{"formula": "indium aluminum phosphide InAlP2", "sg": "P-4m2", "case": "+3% (100) biaxial strain, out-of-plane dimension fixed", "xc": "r²SCAN", "mean nearest-neighbour (NN) spacing [Å]": 2.487, "min. In–1NN distance [Å]": 2.569, "d_max from In to its first coordination shell [Å]": 2.598}